{"formula": "ordered In0.5Ga0.5Se", "case": "sheet, -0.8% in-plane uniaxial strain perpendicular to the shortest lattice vector", "xc": "DFT-PBE", "remark": "doubtful", "electron affinity [eV]": 4.37}
{"formula": "MoS2", "case": "sheet, both in-plane lattice constants changed by +1%", "xc": "LAK", "electron affinity [eV]": 4.71}
{"formula": "CdI2", "case": "sheet, +4% biaxial strain in its plane", "xc": "DFT-PBE", "electron affinity [eV]": 4.07}
{"formula": "NaBiCl4", "case": "sheet, both in-plane lattice constants changed by +1%", "xc": "DFT-PBEsol", "electron affinity [eV]": 4.74}
{"formula": "ordered PbS0.5Se0.5", "case": "sheet, both in-plane lattice constants changed by +2%", "xc": "DFT-r2SCAN", "remark": "doubtful", "electron affinity [eV]": 2.86}
{"formula": "ordered In0.5Ga0.5S", "case": "sheet", "xc": "HSE06@PBE", "remark": "doubtful", "electron affinity [eV]": 4.15}
{"formula": "CaH2O2", "case": "sheet", "xc": "DFT-PBE", "electron affinity [eV]": 1.22}
{"formula": "InS", "case": "sheet", "xc": "DFT-PBEsol", "electron affinity [eV]": 4.49}
{"formula": "BiSbSe3", "case": "sheet", "xc": "HSE06@PBE", "electron affinity [eV]": 4.78}
{"formula": "ordered Sn0.5Si0.5S0.5Se1.5", "case": "sheet", "xc": "DFT-HSE06", "remark": "doubtful", "electron affinity [eV]": 5.44}
{"formula": "Bi2Te2Se", "case": "sheet", "xc": "DFT (LDA)", "electron affinity [eV]": 4.74}
{"formula": "PtTe2", "case": "sheet", "xc": "DFT-HSE06", "electron affinity [eV]": 3.96}
{"formula": "In6TeS2Se3", "case": "sheet", "xc": "WC", "remark": "doubtful", "electron affinity [eV]": 4.19}
{"formula": "PbO", "case": "sheet, both in-plane lattice constants changed by +1%", "xc": "DFT-PBE", "electron affinity [eV]": 2.09}
{"formula": "ordered GeS0.5Se0.5", "case": "sheet, both in-plane lattice constants changed by +1.2%", "xc": "DFT-PBEsol", "electron affinity [eV]": 3.44}
{"formula": "MnF2", "case": "sheet", "xc": "DFT-PBE", "electron affinity [eV]": 3.46}
{"formula": "ZrSn2S6", "case": "sheet, on the lattice of ZrSn2Se6", "xc": "DFT-PBE", "electron affinity [eV]": 6.00}
{"formula": "ordered Sn0.5Ge0.5Se0.5Te0.5", "case": "sheet, uniaxially strained by +2% along a shortest lattice vector", "xc": "DFT (LDA)", "remark": "doubtful", "electron affinity [eV]": 4.36}
{"formula": "ordered Cd0.5Zn0.5Cl2", "case": "sheet, same cell size and shape as MgZnCl4", "xc": "r2SCAN+D3(BJ)", "electron affinity [eV]": 2.95}
{"formula": "CdCoBr4", "case": "sheet", "xc": "DFT-PBE", "electron affinity [eV]": 5.70}
{"formula": "SnSe", "case": "sheet", "xc": "rSCAN", "electron affinity [eV]": 3.32}
{"formula": "CdCl2", "case": "sheet, +3% in-plane uniaxial strain perpendicular to the shortest lattice vector", "xc": "DFT-PBEsol", "electron affinity [eV]": 3.97}
{"formula": "GeBi2SeTe3", "case": "sheet", "xc": "DFT-HSE06", "remark": "doubtful", "electron affinity [eV]": 5.04}
{"formula": "HfSSe", "case": "sheet, both in-plane lattice constants changed by +1%", "xc": "DFT-r2SCAN", "remark": "doubtful", "electron affinity [eV]": 4.86}